Simulation summary

r²SCAN run on Ti vacancy in a stack of monoclinic HfO2(001) between TiN(111) electrodes, 6.3×10¹³ cm⁻² in the electrode's outermost atomic plane at interface 1, on a site with bonds to 1 Hf, 3 N and 1 O (remark: one site in one model; the defect moves or rebonds away from this site; not checked against measurements) finished: formation energy (EF = electrode Fermi level, μ_Ti from hcp Ti) = 2.05 eV
HSE run on Al_Hf substitution in amorphous HfO2 and amorphous SiO2 stacked between TiN(001) electrodes with 1.7 more O atoms per nm², 5.8 Å from the electrode's outer plane at interface 1 (with the amorphous HfO2), in the amorphous HfO2, at a site bonded to 7 O, 8.6×10¹³ per cm² (remark: one site in one model; includes a wider rearrangement of the stack; a hybrid's energy for a metal is a doubtful reference; not checked against measurements) finished: E_form at the electrode's EF, chemical potentials from fcc Al and hcp Hf = 1.27 eV
GGA-PBEsol run on Al substituting for Zr in a stack of amorphous ZrO2 sandwiched between TiN(001) electrodes, with 5.2 nm⁻² of excess O, 2.5 Å from the terminating plane of the electrode at interface 1, local bonding 1 N + 6 O, density per area 8.6×10¹³ cm⁻² (remark: one site in one model; includes a wider rearrangement of the stack; not checked against measurements) finished: E_form at the electrode's EF, chemical potentials from fcc Al and hcp Zr = 2.37 eV
r²SCAN run on La_Hf substitutional defect in an Ru(0001)/amorphous HfO2/Ru(0001) metal-insulator-metal stack, in the a-HfO2 dielectric, 5.4 Å from the terminating plane of the electrode at interface 1, first shell of 8 O, density per area 10.5×10¹³ cm⁻² (remark: one site in one model; includes a wider rearrangement of the stack; not checked against measurements) finished: ΔE_form (Fermi level of the electrode, dhcp La and hcp Hf reference phases) = 1.43 eV
LAK run on interstitial O atom in a TiN(001)/amorphous Al2O3/TiN(001) structure with 5.2 O/nm² added, 3.6 Å from the outermost electrode plane at interface 1, in a-Al2O3, 8.6×10¹³ cm⁻² (remark: one site in one model; includes another atom's leaving its site; includes a wider rearrangement of the stack; only one void was searched; not checked against measurements) finished: ΔEf at the gate-electrode Fermi level, O2 molecules as reference = -2.30 eV
r²SCAN run on Al substituting for Ta in a stack of amorphous Ta2O5 sandwiched between TiN(001) electrodes, with 5.2 nm⁻² of excess O, in the a-Ta2O5 dielectric, 10.0 Å from the terminating plane of the electrode at interface 1, first shell of 7 O, density per area 8.6×10¹³ cm⁻² (remark: one site in one model; includes a wider rearrangement of the stack; a lone defect's would differ; not checked against measurements) finished: formation energy at the electrode's Fermi level (against fcc Al and bcc Ta) = 1.48 eV